DFT results

| Compound | Symmetry | Method | Remark | Formation energy [eV/atom] |
|---|---|---|---|---|
| AgPb2ClBr4 | C2/m | r2SCAN | - | -1.06 |
| InAl4P5 | Cm | PBEsol | - | -0.50 |
| Ga$_2$Te$_5$ | Cmc2$_1$, no. 36 | LDA | doubtful: it includes the strain energy of another functional's geometry | -0.19 |
| KSrBi | P6$_3$/mmc, no. 194 | HSE06 | doubtful: it includes the strain energy of another functional's geometry | -0.80 |